Ti₆Al₂C (space group P4/mmm, no. 123)
functional: DFT (PBEsol)
DOS within ~0.2 eV of E_F: 0.972 states/eV per atom
Hill shear modulus: 85.49 GPa
E_Hill: 212.7 GPa
elastic tensor component C11: 261.5 GPa
elastic tensor component C12: 81.08 GPa
elastic tensor component C13: 92.07 GPa

Ag₈Al (space group I4/mmm, no. 139), biaxially strained by +3% in the (110) plane, cell otherwise fixed
functional: DFT-LDA
DOS within ~0.2 eV of E_F: 0.292 states/eV per atom

ordered Sn₀.₃₇₅Si₀.₁₂₅Ge₀.₅ (space group Cm, no. 8), ε_[001] = +3%, uniaxial
functional: HSE06 hybrid DFT
DOS within ~0.2 eV of E_F: 0.032 states/eV per atom
E_strained − E_unstrained: 6.543 meV atom⁻¹
σ_uniaxial (tensile > 0): 2.668 GPa

Au₂GeSb (space group R3m, no. 160)
functional: DFT (PBEsol)
DOS within ~0.2 eV of E_F: 0.447 states/eV per atom
average Fermi velocity: 8.800 10⁵ m/s
Hill shear modulus: 11.42 GPa
E_Hill: 32.92 GPa
elastic tensor component C11: 99.03 GPa
elastic tensor component C12: 85.07 GPa

PtNi₃Si₂ (space group P4mm, no. 99)
functional: MS2
DOS within ~0.2 eV of E_F: 0.202 states/eV per atom

IrCoNi₂Si₂ (space group P4mm, no. 99)
functional: DFT-LDA
DOS within ~0.2 eV of E_F: 0.982 states/eV per atom
near-E_F spin polarization: -29.12 %
largest local magnetic moment (spin contribution): 0.345 μB

ScPtPdIn (space group F-43m)
functional: WC
DOS within ~0.2 eV of E_F: 0.476 states/eV per atom
average Fermi velocity: 6.617 10⁵ m/s

LiPdIn₂ (space group Fm3̄m, no. 225)
functional: LDA (VWN)
DOS within ~0.2 eV of E_F: 0.263 states/eV per atom
average Fermi velocity: 10.44 10⁵ m/s